Simulation summary

With HSE06 ΔSCF on r²SCAN+rVV10 geometries, we obtain for a C atom (in C6H18N3Zr; bonded to 3 H and N; one of 2 alike) of the adsorbed product of the step N-Zr(NEtMe)3* + NH3 → N-Zr(NH2)(NEtMe)2* + HNEtMe (earlier: Zr(NEtMe)4 binds at N-H and loses NEtMe as HNEtMe) on β-Si3N4(0001) surface with 6.0 NH2 and 6.0 NH groups per nm² (coverage 0.67 per nm²) (remark: its lab check passed, but had no case like this; the product may have lower forms) a core-level C 1s binding energy (from the vacuum level of the adsorbate-free surface, calibrated to one measured line) of 289.22 eV. With r²SCAN+rVV10, we obtain for a Si atom (in C4H12NSi; bonded to 2 H and N, and to Ge of the surface) of the adsorbed product of the step Ge-H* + SiH2(NEt2)2 → Ge-SiH2(NEt2)* + HNEt2 on (2×1)-reconstructed Ge(100) surface with each dimer atom capped by one H (coverage 0.78 per nm²) (remark: the product may have lower forms) a bond length Si-H of 1.49 Å, a bond length Si-N of 1.71 Å, a bond length Si-Ge (to the surface) of 2.40 Å and a height above the adsorbate-free surface's top heavy atom of 2.2 Å. With optB88-vdW//rev-vdW-DF2, we obtain for the dissociation of adsorbed CH3CH(CH3)OH into adsorbed CH3CH(CH3)O and H on CH2CHCHCH2-precovered Mo(110) (1.8 CH2CHCHCH2 per nm²) (1.12 nm² cell) (remark: the same calculation in rev-vdW-DF2 missed its lab check on clean surfaces' barriers; the layer has a lower arrangement that the search missed; any barrier to entering the layer is left out) an energy of the transition state relative to the gas-phase reactant of -0.61 eV. Calculations on a reconstructed alpha-cristobalite SiO2(101) slab with NH2, 1.2 HCl per nm² adsorbed (1.63 nm² cell) with r²SCAN+rVV10 (remark: the surface is metastable, as it has a lower form) yield a mean Bader charge before the modification (surface N bonded to 2 H of the added atoms) of -1.60 e and a mean Bader charge after the modification (surface N bonded to 2 H of the added atoms) of -1.13 e. Calculations on the recoil ejection of H3O from the surface of initially bare monoclinic HfO2(-111), then modified (added HBr: 10.7 per nm²) (kick along the outward normal to the group H3O as a whole, which has no covalent bonds to the surface and whose O lies 1.57 Å below the highest atom, 1.31 nm² cell at 0 K, one trajectory after a recoil of 6.125 eV) with r²SCAN molecular dynamics yield a kinetic energy of the H3O along the normal (at 50.57 fs) of 3.65 eV, a kinetic energy of the H3O along the normal (at 58.52 fs) of 3.32 eV, a kinetic energy of the H3O along the normal (at 68.17 fs) of 2.98 eV and a kinetic energy of the H3O along the normal (at 76.78 fs) of 2.71 eV. With RPBE//r²SCAN+rVV10, we obtain for the reaction OH(surface) + HF(g) → F(surface) + H2O(g) on hydroxylated monoclinic ZrO2(001) with a bridging OH coverage of 7.5 per nm², in which 1.9 OH per nm² have been replaced by F (1.07 nm² cell) (remark: not checked against measurements) a mean reaction energy (from zero up to this coverage) of -0.58 eV and a mean reaction energy (from 0.9 per nm² up to this coverage) of -0.58 eV. Calculations on SiH3CH3 on Si-terminated TaSi2(10-12) with 3.9 preadsorbed N(CH3)2 per nm² (1.53 nm² cell) with rev-vdW-DF2 (remark: an adsorbed state may be short-lived) yield a net Bader charge on the adsorbate of 0.00 e, a work function change on adsorption of -0.05 eV and a highest harmonic wavenumber of the adsorbate of 3026 cm-1. Calculations on the reaction Cu* + I* + CH4(g) → Cu vacancy + Cu(CH3)(g) + HI(g) at a top Cu atom (originally bonded to 3 I) on CuI(110) (1.52 nm² cell) with r²SCAN+rVV10 (remark: this method missed its lab check on which materials etch; includes a rearrangement of the surface; the vacancy's form may be peculiar to r2SCAN+rVV10) yield an overall reaction energy per atom removed of 5.57 eV. Calculations on AlH(CH3)2I* → Al(CH3)2I* + H* on Al/Cu-terminated η2-CuAl(001) (axes b < c < a) with optB88-vdW//rev-vdW-DF2 (remark: this method puts whole depositions too far uphill) yield a reaction energy (each species adsorbed separately) of 0.01 eV. Calculations on the Au_Zn defect in cubic zinc selenide (in its lowest form at each charge) with r²SCAN (remark: not checked against measurements) yield a relaxation volume (charge 0) of 5.7 Å³, a slope of the formation energy with tensile biaxial strain in the (001) plane (charge 0, minimum over orientations) of -74 meV/%, a slope of the formation energy with tensile biaxial strain in the (001) plane (charge 0, maximum over orientations) of 8 meV/%, a slope of the formation energy with tensile strain under uniaxial stress along [110] (charge 0, minimum over orientations) of -37 meV/% and a slope of the formation energy with tensile strain under uniaxial stress along [110] (charge 0, maximum over orientations) of 4 meV/%. Calculations on a Ga atom (bonded to 1 H at 1.60 Å and 3 O at 1.81 to 1.88 Å; bonded to the added H; 0.6 Å into the β-Ga2O3 from the interface) at interstitial H (charge -1; 1.1 Å into the β-Ga2O3 from the interface) in a stack of amorphous SiO2 layer on beta-Ga2O3(-201) with PBEsol ΔSCF on HSE06 geometries (remark: atoms' shifts narrowly missed their lab check; one small model of the interface; includes a wider rearrangement of the stack; a lower structure may be missing) yield a core-level Ga 2p binding-energy shift (relative to the mean line inside the β-Ga2O3 without the defect) of -0.53 eV, an initial-state part of the Ga 2p shift (relative to the mean line inside the β-Ga2O3 without the defect) of -0.32 eV and a final-state (screening) part of the Ga 2p shift (relative to the mean line inside the β-Ga2O3 without the defect) of -0.21 eV. Calculations on S trapped at a vacancy of Ni in trigonal Ni2Al3 intermetallic (P-3m1) (S next to 7 Al, including the vacancy's formation, S taken from H2S with release of H2, removed Ni referred to the pure element) with RPBE on rescaled r²SCAN geometries (remark: not checked against measurements) yield a solution energy (without zero-point energy) of 2.28 eV and a solution energy (with zero-point energy from r2SCAN) of 2.19 eV.